Simulation summary

tetragonal Ti-Ir-Rh compound Ti3IrRh2 [P4/mmm] / GGA-PBEsol / average volume per atom 14.5 Å^3/atom